orthorhombic SnZnSbP in No. 24 / DFT-HSE06 / calculated lowest direct bandgap: 0.51 eV
tetragonal In2AsP in No. 115 / DFT-r2SCAN / calculated lowest direct bandgap: 0.53 eV